* non-crystalline In–Ga–Zn oxide with [In]:[Ga]:[Zn] = 1:2:1, O atom (bonded to 2 Ga and 1 Zn; 2.66 Å from the defect) at an O vacancy holding two H (charge +2; as one H on metal and a hydroxyl; the missing O was bonded to 2 In, 1 Ga and 1 Zn; nearest metals Zn at 2.0 Å, In at 2.2 Å, In at 2.3 Å, Ga at 2.5 Å and In at 3.4 Å): r2SCAN meta-GGA (remark: not checked against measurements; a learned potential made the glass; without the cell's charged background, about 0.2 eV higher per unit of positive charge; with the core hole its sign may differ) O 1s XPS binding energy shift (initial-state approximation) referenced to the mean of all O sites in the defect-free film 0.34 eV, O 1s binding energy shift without final-state effects, relative to the same atom in the absence of the defect 0.46 eV
* amorphous In-Ga-Zn oxide (In:Ga:Zn = 3:1:1), O atom (bonded to 2 In and 1 Ga; 3.11 Å from the defect) at an O vacancy holding one H (charge -1; as H on metal; the missing O was bonded to 2 In and 2 Zn; nearest metals Zn at 1.8 Å, Zn at 1.9 Å, In at 2.1 Å, In at 2.6 Å and Zn at 3.7 Å): r2SCAN meta-GGA (remark: not checked against measurements; a learned potential made the glass; it may ionize in a larger cell; metals trap two of the electrons, and in HSE06 such forms are almost never as stable as charge +1; without the cell's charged background, about 0.2 eV higher per unit of positive charge; with the core hole its sign may differ) O 1s XPS binding energy shift (initial-state approximation) referenced to the mean of all O sites in the defect-free film 0.30 eV, O 1s binding energy shift without final-state effects, relative to the same atom in the absence of the defect 0.08 eV
* amorphous InGaZnO4 (cooled at 3 K/ps), O atom (bonded to 1 In, 1 Ga and 1 Zn; 2.60 Å from the defect) at an O vacancy holding two H (charge 0; as two H on metals; the missing O was bonded to 2 In and 2 Zn; nearest metals In at 2.0 Å, Zn at 2.0 Å, Zn at 2.2 Å, In at 2.7 Å and Ga at 3.3 Å): r2SCAN meta-GGA (remark: not checked against measurements; a learned potential made the glass; with the core hole its sign may differ) O 1s XPS binding energy shift (initial-state approximation) referenced to the mean of all O sites in the defect-free film -0.32 eV, O 1s binding energy shift without final-state effects, relative to the same atom in the absence of the defect -0.03 eV
* glassy In₂O₃, O atom (bonded to 3 In; 3.70 Å from the defect) at interstitial H (charge +1; as a hydroxyl; nearest metals In at 2.6 Å, In at 2.6 Å, In at 2.6 Å, In at 2.7 Å and In at 2.8 Å): r2SCAN meta-GGA (remark: not checked against measurements; a learned potential made the glass; without the cell's charged background, about 0.2 eV higher per unit of positive charge; with the core hole its sign may differ) O 1s XPS binding energy shift (initial-state approximation) referenced to the mean of all O sites in the defect-free film -0.48 eV, O 1s binding energy shift without final-state effects, relative to the same atom in the absence of the defect -0.07 eV